Formula, Space group, System, Functional, Remark, Result
NbVI₆, P3̄1m, "neutral interstitial vanadium, supercell size: 24 atoms", HSE06+D3(BJ), "doubtful: the run may have ended in a false, metastable or unconverged electronic or spin state", calculated gap between filled and empty levels 0.000 eV
silicon-III, -, -, r2SCAN+SOC, -, calculated gap between filled and empty levels 0.000 eV
ordered HfSnS₃.₅Se₀.₅, Pm, "neutral Vac_{S} center (site 7 of 7), supercell size: 24 atoms", r2SCANh, -, calculated gap between filled and empty levels 0.000 eV
TiGa₂F₈, C2/m, "Ge_{Ga} center, 1 out of 6", DSH, -, calculated gap between filled and empty levels 3.707 eV; net spin moment of the cell 1 μB; largest spin moment on one atom 0.778 μB